Ca3ZnAl3Ge2 (P-62m), (10-10) surface, thickness t = 12.1 Å | BEEF-vdW | work function 3.06 eV
Pd6InSb (P-6m2), neutral N interstitial, 24-atom cell, from the pure elements | hybrid DFT (HSE06) (remark: doubtful: it includes the strain energy of another functional's geometry) | formation enthalpy 3.11 eV